Computed values

compound  system  method  remark  free-surface segregation energy from an interstitial site in bulk RuAl (negative if bound), solute on the TiN fracture surface [eV]
RuAl(110) / TiN(111) (N-terminated) coincidence interface containing interstitial C  one solute atom per 1.64 nm², matched at 13:21 surface cells, rotated by 11.3°, TiN strained by 1.7% and -1.2%  r2SCAN  not checked against measurements; an idealized interface, with no sites tried inside the TiN; the host has moments that may be an artifact  -0.49